Simulation summary

InSc₄YN₆ in Cm, monoclinic, +1.2% [010]/[001] shear strain by PBEsol (remark: doubtful) → static k value 56.7
Al₂GaPAs₂ in P3m1, trigonal, -1% strain applied along the [0001] axis by PBEsol → static k value 12.3
ScLaO₃ in P3m1, trigonal by LDA → static k value 22.1 [experimental value: ScLaO3 (Pnma): static permittivity 30 (298 K)]
In₂Sc₂YN₅ in Imm2, orthorhombic, biaxially strained by -0.8% in the (001) plane by r2SCAN → static k value 45.1